Relaxed structures from a DFT study of Rh on Ga's site in GaAs (F-43m)

They can include metastable forms and reference structures, such as a clean host or a free molecule. Learned potentials proposed many of the starting structures, and made any amorphous part.

A periodic cell (As128Ga127Rh, net moment 2 μB), relaxed in DD-r2SCAN (8.6% exact exchange):
256
Lattice="-11.3151 11.3151 11.3151 11.3151 -11.3151 11.3151 11.3151 11.3151 -11.3151" pbc="T T T"
As 9.895 12.634 -9.893
Ga 11.318 8.537 -8.498
Ga 8.448 11.307 -8.449
As 7.069 7.077 -7.07
As 12.728 7.096 -7.082
As 9.89 9.905 -7.056
As 7.046 12.734 -7.047
Ga 5.657 5.658 -5.657
Ga 11.313 5.673 -5.665
Ga 8.481 14.142 -5.651
Ga 8.481 8.485 -5.647
Ga 5.639 11.312 -5.64
As 7.074 4.245 -4.245
As 12.726 4.252 -4.25
As 4.238 7.064 -4.239
As 9.899 7.073 -4.238
As 7.063 9.899 -4.235
As 4.23 12.733 -4.231
As 9.897 12.729 -4.236
Ga 11.314 2.833 -2.834
Ga 2.825 5.643 -2.826
Ga 8.486 5.656 -2.827
Ga 14.141 5.659 -2.828
Ga 5.65 8.481 -2.824
Ga 11.314 8.488 -2.825
Ga 2.82 11.314 -2.821
Ga 8.479 11.316 -2.824
Ga 5.649 14.15 -2.824
Ga 2.821 16.996 -2.821
As 4.233 4.22 -1.413
As 9.901 4.243 -1.414
As 15.552 4.242 -1.414
As 1.41 7.057 -1.411
As 7.064 7.064 -1.412
As 12.729 7.073 -1.412
As 4.236 9.897 -1.411
As 9.896 9.9 -1.412
As 1.41 12.735 -1.41
As 7.064 12.732 -1.412
As 4.235 15.572 -1.412
As 1.407 18.424 -1.409
Rh -0.001 0 0
Ga 5.665 0 0
Ga 11.314 0 0
Ga 16.963 0 0
Ga 2.816 2.78 -0.005
Ga 8.489 2.827 0
Ga 14.139 2.827 0
Ga 19.813 2.778 0.006
Ga -0.001 5.632 0.001
Ga 5.649 5.643 0.001
Ga 16.98 5.643 0
Ga 11.314 5.658 0
Ga 2.823 8.477 0
Ga 8.48 8.483 0.001
Ga -0.001 11.315 0
Ga 5.649 11.315 0
Ga 8.479 14.148 0
Ga 2.823 14.154 0.001
Ga -0.001 16.998 0
As 7.077 -1.413 1.417
As 12.726 -1.415 1.419
As 18.371 -1.411 1.424
As 1.419 -1.317 1.42
As 4.257 1.411 1.424
As 9.902 1.415 1.419
As 15.551 1.414 1.417
As 1.407 4.207 1.409
As 7.076 4.242 1.415
As 12.727 4.243 1.415
As 18.396 4.219 1.414
As -1.413 7.057 1.412
As 4.235 7.059 1.413
As 9.899 7.073 1.413
As 15.564 7.063 1.413
As 1.41 9.896 1.411
As 7.064 9.898 1.412
As -1.412 12.735 1.411
As 4.236 12.734 1.412
As 9.895 12.73 1.413
As 1.41 15.573 1.412
As -1.41 18.424 1.408
Ga 5.663 -2.826 2.833
Ga 11.314 -2.832 2.835
Ga 16.962 -2.83 2.833
Ga 8.489 -0.001 2.835
Ga 14.138 0.001 2.835
Ga -0.007 2.78 2.818
Ga 5.666 2.83 2.834
Ga 11.314 2.832 2.835
Ga 16.965 2.827 2.833
Ga -2.827 5.643 2.827
Ga 2.821 5.635 2.822
Ga 8.487 5.659 2.829
Ga 14.142 5.656 2.828
Ga -0.002 8.477 2.825
Ga 5.649 8.48 2.825
Ga 11.314 8.488 2.826
Ga -2.822 11.314 2.821
Ga 2.82 11.316 2.821
Ga 8.479 11.314 2.825
Ga 5.65 14.15 2.824
Ga -0.001 14.154 2.825
Ga -2.823 16.996 2.822
Ga 2.825 16.988 2.827
Ga 2.865 0.009 2.866
As 7.074 -4.244 4.246
As -1.415 4.221 4.235
As 4.244 4.238 4.246
As 15.553 4.245 4.246
As 9.901 4.251 4.25
As -4.241 7.064 4.24
As 1.412 7.059 4.236
As 7.068 7.07 4.24
As 12.729 7.073 4.239
As -1.413 9.897 4.237
As 4.23 9.897 4.232
As 9.897 9.902 4.237
As -4.233 12.733 4.232
As 1.41 12.734 4.237
As 7.063 12.731 4.236
As -1.414 15.572 4.236
As 4.238 15.567 4.24
As 12.726 -4.252 4.251
As 4.266 -1.418 4.268
As 9.902 -1.417 4.251
As 15.549 -1.416 4.251
As 1.422 1.411 4.259
As 7.079 1.416 4.251
As 12.726 1.417 4.25
Ga -5.642 11.312 5.641
Ga 5.639 11.318 5.641
Ga 8.481 14.145 5.648
Ga 5.657 -5.657 5.658
Ga 2.831 -2.826 5.664
Ga 8.49 -2.835 5.665
Ga 14.138 -2.834 5.664
Ga -0.001 0 5.666
Ga 5.673 0.003 5.675
Ga 11.314 0 5.665
Ga 2.832 2.83 5.668
Ga 8.49 2.834 5.664
Ga 14.138 2.835 5.665
Ga -0.001 5.644 5.651
Ga -5.659 5.658 5.658
Ga 5.656 5.658 5.658
Ga 11.314 5.672 5.665
Ga -2.825 8.481 5.652
Ga 2.823 8.48 5.651
Ga 8.481 8.488 5.651
Ga -0.001 11.315 5.651
Ga 2.823 14.15 5.652
Ga -2.825 14.15 5.651
As 7.046 9.896 7.048
As -7.049 12.734 7.048
As 9.901 -4.256 7.08
As 4.244 -4.245 7.076
As 1.416 -1.413 7.079
As 7.082 -1.418 7.084
As 12.725 -1.418 7.078
As 4.249 1.416 7.08
As 9.903 1.419 7.079
As -4.247 4.245 7.076
As 1.413 4.242 7.077
As 7.074 4.251 7.076
As 12.727 4.257 7.079
As -7.071 7.077 7.07
As -1.414 7.064 7.066
As 4.238 7.07 7.07
As 9.9 7.094 7.081
As -4.236 9.899 7.065
As 1.411 9.898 7.065
As -1.413 12.732 7.065
As 4.234 12.731 7.065
As 9.89 12.725 7.057
As 7.069 15.554 7.07
Ga -8.451 11.307 8.449
Ga 8.448 11.322 8.45
Ga 8.492 -5.68 8.494
Ga 5.663 -2.835 8.491
Ga 11.314 -2.838 8.491
Ga 2.833 -0.001 8.491
Ga 8.493 0.001 8.494
Ga -0.001 2.827 8.49
Ga 5.662 2.834 8.492
Ga 11.313 2.839 8.491
Ga -2.828 5.656 8.487
Ga 2.827 5.659 8.488
Ga 8.487 5.672 8.489
Ga -5.649 8.485 8.482
Ga -0.001 8.483 8.481
Ga 5.65 8.488 8.483
Ga 11.308 8.536 8.498
Ga -2.826 11.316 8.481
Ga 2.823 11.314 8.481
Ga -5.652 14.142 8.483
Ga 5.647 14.145 8.483
As 9.905 -7.109 9.907
As 7.078 -4.256 9.902
As 4.249 -1.417 9.904
As 9.903 -1.419 9.905
As 1.417 1.415 9.903
As 7.077 1.419 9.904
As -1.416 4.243 9.903
As 4.248 4.252 9.903
As 9.902 4.258 9.904
As -4.24 7.073 9.901
As 1.411 7.073 9.901
As 7.08 7.095 9.901
As -7.058 9.905 9.892
As -1.413 9.9 9.897
As 4.236 9.902 9.899
As 9.894 9.996 9.895
As -9.895 12.633 9.896
As -4.238 12.729 9.899
As 1.411 12.73 9.897
As 7.056 12.726 9.892
Ga 2.833 -2.832 11.315
Ga 8.49 -2.838 11.316
Ga -0.001 0 11.316
Ga 5.663 0 11.316
Ga 2.833 2.832 11.316
Ga 8.49 2.839 11.315
Ga -5.667 5.672 11.315
Ga -0.001 5.658 11.316
Ga 5.664 5.672 11.316
Ga -8.5 8.537 11.32
Ga -2.826 8.488 11.316
Ga 2.824 8.488 11.315
Ga 8.497 8.536 11.309
As 1.417 -1.415 12.728
As 7.077 -1.418 12.727
As 4.249 1.417 12.728
As 1.413 4.243 12.728
As -4.251 4.252 12.728
As 7.078 4.257 12.728
As -7.083 7.096 12.729
As -1.414 7.073 12.73
As 4.237 7.073 12.73
Ga 5.662 -2.834 14.139
Ga 2.833 0.001 14.14
Ga -0.001 2.827 14.141
Ga 5.663 2.835 14.14
Ga -2.83 5.659 14.143
Ga 2.826 5.656 14.144
As 4.249 -1.416 15.551
As 1.416 1.414 15.552
As -1.416 4.242 15.554
As 4.244 4.245 15.555
Ga 2.832 -2.83 16.963
Ga -0.001 0 16.965
Ga 2.831 2.827 16.967
Ga -0.002 5.643 16.981
As 1.422 -1.411 18.372
As 1.413 4.219 18.398
Ga 0.004 2.778 19.815

A periodic cell (As128Ga127Rh, charge -1, net moment 3 μB), relaxed in DD-r2SCAN (8.6% exact exchange):
256
Lattice="-11.3151 11.3151 11.3151 11.3151 -11.3151 11.3151 11.3151 11.3151 -11.3151" pbc="T T T"
Ga 11.339 8.498 -8.497
Ga 8.497 11.34 -8.497
As 7.074 7.075 -7.075
As 12.729 7.066 -7.065
As 9.902 9.903 -7.084
As 7.065 12.731 -7.065
Ga 5.661 5.662 -5.661
Ga 11.318 5.655 -5.655
Ga 8.493 8.494 -5.667
Ga 5.654 11.319 -5.655
As 7.073 4.246 -4.245
As 12.729 4.239 -4.239
As 4.244 7.074 -4.245
As 9.9 7.074 -4.246
As 7.072 9.902 -4.246
As 4.238 12.73 -4.239
Ga 5.655 2.832 -2.832
Ga 11.315 2.826 -2.826
Ga 16.981 2.821 -2.82
Ga 2.831 5.656 -2.832
Ga 8.487 5.66 -2.831
Ga 14.146 5.655 -2.826
Ga 5.659 8.489 -2.831
Ga 11.316 8.487 -2.832
Ga 2.825 11.316 -2.826
Ga 8.486 11.317 -2.832
Ga 5.653 14.147 -2.826
Ga 2.819 16.982 -2.82
As 1.397 1.399 -1.398
As 7.066 1.414 -1.414
As 12.73 1.413 -1.412
As 18.398 1.412 -1.412
As 4.248 4.249 -1.415
As 9.899 4.243 -1.414
As 15.56 4.241 -1.413
As 1.413 7.067 -1.414
As 7.075 7.076 -1.415
As 12.728 7.072 -1.414
As 4.242 9.9 -1.414
As 9.901 9.902 -1.416
As 1.412 12.732 -1.412
As 7.071 12.73 -1.414
As 4.24 15.561 -1.413
As 1.411 18.399 -1.412
Rh -0.001 0 0.001
Ga 5.643 0 0.001
Ga 11.314 0 0
Ga 16.985 0 0.001
Ga 2.816 2.817 -0.025
Ga 8.481 2.828 -0.002
Ga 14.147 2.828 0.003
Ga -0.001 5.644 0.001
Ga 5.659 5.66 -0.004
Ga 11.314 5.657 0
Ga 2.827 8.482 -0.002
Ga 8.488 8.489 0
Ga -0.001 11.315 0
Ga 5.656 11.315 0.001
Ga 2.827 14.148 0.003
Ga -0.001 16.986 0
As 1.397 -1.399 1.399
As 7.066 -1.414 1.415
As 12.73 -1.413 1.413
As 18.398 -1.412 1.413
As -1.4 1.399 1.399
As 4.23 1.412 1.413
As 9.897 1.413 1.413
As 15.562 1.414 1.415
As 1.411 4.231 1.413
As 7.068 4.241 1.414
As 12.729 4.243 1.415
As -1.416 7.067 1.415
As 4.24 7.069 1.414
As 9.899 7.072 1.415
As 1.412 9.899 1.413
As 7.071 9.9 1.415
As -1.414 12.732 1.413
As 4.242 12.73 1.415
As 1.413 15.563 1.415
As -1.414 18.399 1.413
Ga 5.655 -2.832 2.833
Ga 11.315 -2.826 2.827
Ga 16.981 -2.821 2.821
Ga 2.816 -0.025 2.818
Ga 8.481 -0.002 2.828
Ga 14.147 0.002 2.828
Ga -0.026 2.817 2.818
Ga 5.646 2.821 2.821
Ga 11.313 2.826 2.827
Ga 16.973 2.832 2.833
Ga 2.819 5.648 2.821
Ga -2.834 5.656 2.833
Ga 8.482 5.655 2.827
Ga 14.14 5.66 2.832
Ga -0.004 8.482 2.828
Ga 5.653 8.483 2.827
Ga 11.312 8.487 2.833
Ga -2.828 11.316 2.827
Ga 2.825 11.314 2.827
Ga 8.486 11.313 2.833
Ga 0.001 14.148 2.828
Ga 5.659 14.141 2.832
Ga -2.822 16.982 2.821
Ga 2.831 16.974 2.833
As 7.073 -4.246 4.246
As 12.729 -4.239 4.24
As 4.248 -1.416 4.25
As 9.899 -1.415 4.243
As 15.56 -1.414 4.242
As 1.411 1.412 4.231
As 7.068 1.413 4.242
As 12.729 1.414 4.243
As -1.417 4.249 4.25
As 4.238 4.24 4.24
As 9.898 4.239 4.24
As 15.554 4.246 4.246
As -4.247 7.074 4.246
As 1.412 7.069 4.242
As 7.068 7.069 4.241
As 12.727 7.074 4.247
As -1.416 9.9 4.244
As 4.238 9.9 4.24
As 9.9 9.901 4.248
As -4.241 12.73 4.24
As 1.413 12.73 4.244
As 7.072 12.728 4.247
As -1.415 15.561 4.242
As 4.244 15.556 4.246
Ga -0.001 0 5.645
Ga 2.819 2.821 5.648
Ga 5.661 -5.662 5.662
Ga 11.318 -5.655 5.656
Ga 2.831 -2.832 5.657
Ga 8.488 -2.832 5.661
Ga 14.146 -2.827 5.655
Ga 5.659 -0.004 5.66
Ga 11.314 0 5.658
Ga -2.834 2.832 5.657
Ga 8.482 2.826 5.655
Ga 14.14 2.832 5.661
Ga -5.663 5.662 5.662
Ga -0.006 5.66 5.66
Ga 5.652 5.653 5.654
Ga 11.31 5.655 5.656
Ga -2.833 8.489 5.661
Ga 2.825 8.483 5.655
Ga 8.481 8.483 5.66
Ga -5.656 11.319 5.656
Ga -0.001 11.315 5.658
Ga 5.654 11.311 5.656
Ga -2.828 14.147 5.655
Ga 2.83 14.142 5.661
As 7.074 -7.076 7.076
As 12.729 -7.066 7.067
As 4.244 -4.246 7.075
As 9.9 -4.246 7.074
As 1.413 -1.414 7.068
As 7.075 -1.416 7.076
As 12.728 -1.415 7.072
As -1.415 1.414 7.068
As 4.24 1.413 7.069
As 9.899 1.415 7.072
As -4.247 4.246 7.075
As 1.412 4.241 7.069
As 7.068 4.24 7.07
As 12.727 4.246 7.074
As -7.077 7.075 7.076
As -1.417 7.076 7.076
As 4.239 7.069 7.07
As 9.898 7.066 7.066
As -4.247 9.902 7.074
As 1.414 9.9 7.073
As 7.065 9.899 7.066
As -7.067 12.731 7.067
As -1.416 12.73 7.073
As 4.245 12.728 7.074
Ga 11.339 -8.498 8.499
Ga 8.493 -5.667 8.495
Ga 5.659 -2.832 8.489
Ga 11.316 -2.833 8.488
Ga 2.827 -0.002 8.483
Ga 8.488 -0.001 8.489
Ga -0.003 2.828 8.483
Ga 5.653 2.826 8.484
Ga 11.312 2.833 8.488
Ga -2.833 5.66 8.489
Ga 2.825 5.655 8.484
Ga 8.481 5.659 8.483
Ga -5.669 8.494 8.495
Ga -0.002 8.489 8.489
Ga 5.658 8.483 8.483
Ga 11.289 8.498 8.498
Ga -8.499 11.34 8.499
Ga -2.834 11.317 8.488
Ga 2.832 11.313 8.488
Ga 8.497 11.29 8.499
As 9.901 -7.084 9.903
As 7.072 -4.246 9.902
As 4.242 -1.415 9.901
As 9.901 -1.417 9.903
As 1.412 1.413 9.899
As 7.071 1.415 9.901
As -1.416 4.243 9.901
As 4.238 4.239 9.9
As 9.9 4.248 9.901
As -4.247 7.074 9.902
As 1.414 7.072 9.901
As 7.065 7.066 9.9
As -7.085 9.903 9.903
As -1.418 9.902 9.903
As 4.247 9.901 9.901
As 9.915 9.916 9.917
Ga 8.497 -8.498 11.341
Ga 5.654 -5.655 11.32
Ga 2.825 -2.826 11.316
Ga 8.486 -2.833 11.318
Ga -0.001 0 11.316
Ga 5.656 0 11.316
Ga -2.828 2.826 11.316
Ga 2.825 2.826 11.315
Ga 8.486 2.833 11.313
Ga -5.656 5.655 11.32
Ga -0.001 5.657 11.316
Ga 5.654 5.655 11.311
Ga -8.499 8.498 11.341
Ga -2.834 8.487 11.318
Ga 2.832 8.487 11.313
Ga 8.497 8.498 11.29
As 7.065 -7.066 12.731
As 4.238 -4.239 12.731
As 1.412 -1.413 12.732
As 7.071 -1.415 12.73
As -1.414 1.413 12.732
As 4.242 1.414 12.731
As -4.241 4.239 12.731
As 1.413 4.243 12.731
As 7.072 4.246 12.729
As -7.067 7.066 12.731
As -1.416 7.072 12.73
As 4.245 7.074 12.729
Ga 5.653 -2.826 14.147
Ga 2.827 0.002 14.148
Ga 0.001 2.828 14.148
Ga 5.659 2.832 14.142
Ga -2.828 5.655 14.147
Ga 2.83 5.66 14.142
As 4.24 -1.413 15.562
As 1.413 1.414 15.564
As -1.415 4.241 15.562
As 4.244 4.245 15.556
Ga 2.819 -2.821 16.983
Ga -0.001 0 16.986
Ga -2.822 2.821 16.983
Ga 2.831 2.832 16.975
As 1.411 -1.412 18.4
As -1.414 1.412 18.4

A periodic cell (As128Ga127Rh, charge +1, net moment 1 μB), relaxed in r2SCAN:
256
Lattice="-11.3357 11.3357 11.3357 11.3357 -11.3357 11.3357 11.3357 11.3357 -11.3357" pbc="T T T"
Ga 11.333 8.524 -8.504
Ga 8.515 11.304 -8.515
As 7.082 7.085 -7.082
As 12.758 7.099 -7.091
As 9.922 9.918 -7.073
As 7.102 12.751 -7.103
Ga 5.664 5.664 -5.664
Ga 11.329 5.677 -5.673
Ga 8.495 8.496 -5.659
Ga 5.676 11.327 -5.676
As 12.75 4.259 -4.257
As 4.258 12.753 -4.258
As 7.08 4.248 -4.248
As 4.245 7.076 -4.246
As 9.916 7.084 -4.247
As 7.082 9.917 -4.247
Ga 5.666 2.827 -2.828
Ga 11.333 2.838 -2.838
Ga 2.826 5.658 -2.827
Ga 8.497 5.664 -2.83
Ga 14.165 5.671 -2.834
Ga 5.661 8.496 -2.83
Ga 11.334 8.502 -2.829
Ga 2.837 11.335 -2.837
Ga 8.498 11.335 -2.829
Ga 5.667 14.171 -2.836
Ga 2.832 17.014 -2.833
As 7.09 1.415 -1.417
As 12.749 1.418 -1.42
As 4.234 4.228 -1.413
As 9.919 4.251 -1.417
As 15.58 4.251 -1.417
As 1.415 7.081 -1.415
As 7.075 7.075 -1.416
As 12.752 7.085 -1.415
As 4.248 9.918 -1.417
As 9.914 9.917 -1.415
As 1.419 12.754 -1.419
As 7.08 12.755 -1.416
As 4.247 15.593 -1.419
As 1.41 18.441 -1.411
As 1.349 1.353 -1.35
Ga 5.679 0.002 0.005
Ga 11.335 -0.001 0
Ga 2.823 2.807 0.03
Ga 8.506 2.833 0
Ga 14.164 2.833 0
Ga 19.847 2.807 -0.03
Ga -0.001 5.664 0
Ga 5.658 5.656 0.007
Ga 11.335 5.668 0
Ga 17.012 5.656 -0.007
Ga 2.831 8.501 -0.001
Ga 8.495 8.497 0.001
Ga -0.001 11.337 0
Ga 5.664 11.337 -0.001
Ga 2.831 14.173 -0.002
Ga -0.001 17.01 0
Rh -0.001 22.598 0
As 7.091 -1.417 1.419
As 12.75 -1.419 1.421
As 1.438 -1.331 1.439
As -1.35 1.353 1.35
As 4.268 1.415 1.432
As 9.921 1.418 1.42
As 15.58 1.415 1.417
As 18.437 4.228 1.413
As 1.419 4.25 1.42
As 7.09 4.25 1.417
As 12.751 4.251 1.417
As -1.416 7.081 1.416
As 4.248 7.083 1.416
As 9.918 7.085 1.415
As 1.413 9.918 1.414
As 7.08 9.919 1.414
As -1.42 12.754 1.419
As 4.246 12.755 1.413
As 1.414 15.592 1.415
As -1.411 18.441 1.411
Ga 5.677 -2.832 2.837
Ga 11.334 -2.839 2.84
Ga 16.994 -2.84 2.84
Ga 8.507 0.001 2.838
Ga 14.165 0 2.837
Ga 0.029 2.807 2.824
Ga 5.682 2.842 2.845
Ga 11.337 2.838 2.838
Ga 17.004 2.827 2.828
Ga -2.828 5.658 2.827
Ga 2.84 5.67 2.841
Ga 8.505 5.671 2.834
Ga 14.173 5.664 2.831
Ga -0.002 8.501 2.832
Ga 5.666 8.502 2.831
Ga 11.336 8.502 2.83
Ga -2.838 11.335 2.838
Ga 2.826 11.339 2.827
Ga 8.497 11.337 2.828
Ga -0.003 14.173 2.832
Ga 5.661 14.174 2.827
Ga -2.833 17.014 2.833
Ga 2.831 17.007 2.831
Ga 2.885 0.014 2.886
As -1.414 4.228 4.235
As 15.59 4.248 4.248
As -4.247 7.076 4.246
As 1.415 7.083 4.249
As 7.082 7.083 4.247
As 12.754 7.084 4.247
As -1.418 9.918 4.249
As 4.239 9.916 4.239
As 9.916 9.919 4.244
As 1.413 12.755 4.247
As 7.077 12.754 4.241
As -1.42 15.593 4.248
As 4.248 15.59 4.248
As 7.088 -4.252 4.253
As 12.751 -4.26 4.26
As 4.28 -1.426 4.281
As 9.921 -1.417 4.255
As 15.582 -1.419 4.253
As 1.431 1.415 4.269
As 7.094 1.419 4.258
As 12.751 1.419 4.255
As 4.255 4.252 4.255
As 9.92 4.259 4.257
As -4.259 12.753 4.259
Ga 5.647 11.343 5.648
Ga 5.664 -5.665 5.665
Ga 2.837 -2.832 5.678
Ga 8.504 -2.833 5.669
Ga 14.165 -2.839 5.674
Ga 0.004 0.002 5.68
Ga 5.687 0.008 5.688
Ga 11.336 0.001 5.671
Ga -2.828 2.827 5.667
Ga 2.844 2.842 5.683
Ga 8.508 2.839 5.674
Ga 14.171 2.835 5.668
Ga -5.665 5.664 5.664
Ga 0.007 5.656 5.659
Ga 5.671 5.671 5.671
Ga 11.341 5.676 5.673
Ga -2.831 8.496 5.662
Ga 2.831 8.503 5.667
Ga 8.498 8.504 5.658
Ga -5.677 11.327 5.676
Ga -0.002 11.337 5.664
Ga 11.33 11.337 5.656
Ga -2.837 14.171 5.668
Ga 2.826 14.174 5.662
Ga 8.49 14.177 5.653
As 4.252 -4.252 7.089
As 9.92 -4.253 7.087
As 1.419 -1.417 7.092
As 7.096 -1.419 7.096
As 12.752 -1.417 7.087
As -1.417 1.415 7.091
As 4.257 1.419 7.094
As 9.922 1.419 7.089
As -4.249 4.248 7.08
As 1.417 4.251 7.091
As 7.087 4.255 7.088
As 12.754 4.257 7.088
As -7.083 7.085 7.083
As -1.417 7.076 7.076
As 4.246 7.083 7.083
As 9.912 7.098 7.091
As -4.248 9.917 7.083
As 1.413 9.919 7.081
As 7.054 9.91 7.055
As 12.748 9.918 7.073
As -7.104 12.751 7.103
As -1.417 12.755 7.081
As 4.241 12.754 7.078
As 9.903 12.751 7.067
As 7.08 15.587 7.081
Ga 8.449 11.35 8.45
Ga 8.495 -5.666 8.495
Ga 5.668 -2.833 8.505
Ga 11.336 -2.835 8.504
Ga 2.837 0.001 8.508
Ga 8.508 0.003 8.509
Ga 0 2.833 8.507
Ga 5.673 2.839 8.509
Ga 11.337 2.837 8.504
Ga -2.831 5.664 8.498
Ga 2.833 5.671 8.506
Ga 8.504 5.671 8.504
Ga -5.66 8.496 8.496
Ga 0.001 8.497 8.496
Ga 5.658 8.504 8.498
Ga 11.337 8.524 8.504
Ga -8.516 11.304 8.515
Ga -2.83 11.335 8.499
Ga 2.828 11.337 8.498
Ga 5.652 14.177 8.491
As 9.915 -7.085 9.916
As 7.086 -4.253 9.92
As 4.254 -1.417 9.922
As 9.921 -1.418 9.922
As 1.419 1.418 9.921
As 7.088 1.419 9.922
As -1.418 4.251 9.92
As 4.256 4.259 9.921
As 9.92 4.256 9.921
As -4.248 7.085 9.917
As 1.414 7.085 9.919
As 7.09 7.098 9.913
As -7.074 9.919 9.923
As -1.416 9.917 9.915
As 4.243 9.919 9.917
As 9.896 10.004 9.897
As 7.066 12.751 9.904
Ga 2.839 -2.839 11.334
Ga 8.503 -2.835 11.337
Ga -0.001 -0.001 11.336
Ga 5.671 0.001 11.337
Ga -2.839 2.838 11.334
Ga 2.838 2.838 11.338
Ga 8.503 2.837 11.338
Ga -5.673 5.677 11.329
Ga -0.001 5.668 11.336
Ga 5.672 5.677 11.342
Ga -8.505 8.524 11.334
Ga -2.83 8.502 11.334
Ga 2.829 8.502 11.337
Ga 8.504 8.524 11.337
Ga 5.656 11.337 11.331
As 7.073 9.918 12.749
As 4.259 -4.26 12.752
As 1.42 -1.419 12.751
As 7.086 -1.417 12.753
As -1.42 1.418 12.75
As 4.254 1.419 12.752
As -4.257 4.259 12.751
As 1.417 4.251 12.751
As 7.087 4.257 12.755
As -7.092 7.099 12.759
As -1.416 7.085 12.753
As 4.246 7.084 12.755
Ga 5.673 -2.839 14.166
Ga 2.836 0 14.165
Ga -0.001 2.833 14.165
Ga 5.667 2.835 14.172
Ga -2.835 5.671 14.166
Ga 2.83 5.664 14.174
As 4.252 -1.419 15.583
As 1.416 1.415 15.581
As 4.248 4.248 15.591
As -1.418 4.251 15.581
Ga 2.839 -2.84 16.995
Ga 2.827 2.827 17.005
Ga -0.008 5.656 17.013
As 1.413 4.228 18.437
Ga -0.031 2.807 19.847
